Calculated properties

r²SCAN predicts that Ta4CS5 (C2/m, monoclinic) has a unit-cell parameter a of 15.28 Å, a unit-cell parameter b of 3.371 Å, a length of lattice vector c of 6.905 Å, a calculated density of 8.606 g/cc, a mean nearest-neighbour (NN) spacing of 2.322 Å and a lattice angle β of the conventional cell of 103.4 deg.

GGA-PBEsol gives the (110) VRh3Ga2 surface (P4/mmm, tetragonal) (film 6.0 angstroms in thickness) a surface energy γ of 2.02 J/m^2.